DFT results

When CsK3Ag4F12 (P422) is calculated with LDA (remark: doubtful: it includes the strain energy of another functional's geometry), the mixing energy relative to CsAgF3 and KAgF3 in the I4/mcm structure is -0.478 meV atom⁻¹.